- HfNi2SrO6 [R-3c]: DFT-r2SCAN total magnetic moment per atom 0.20 μB per atom